Calculated properties

compound, theory, remark, result
a single Mo adatom on Rh(111) with a quarter monolayer of N, PBEsol, the added element's arrangement is assumed, shortest adatom–N bond length at the global-minimum site 1.76 Å; elevation above the unadsorbed surface's outermost atom at the energetically lowest site 0.93 Å; Bader charge in the most favourable adsorption site 1.29 e; magnitude of the Hirshfeld atomic spin population N↑ − N↓ of the adatom at the minimum-energy site 0.00 Bohr magnetons
single Bi atom adsorbed on the pristine β-Mo2N(001) surface, rev-vdW-DF2, -, "d_min(adatom–N) at the saddle point of the lowest-energy hopping path 2.66 Å; elevation above the unadsorbed surface's outermost atom at the activated state of the easiest hop 2.11 Å; Bader partial charge at the lowest-barrier hop's transition state -0.07 e; abs(μ_spin) on the adatom (Hirshfeld, easiest-hop saddle) 0.00 Bohr magnetons"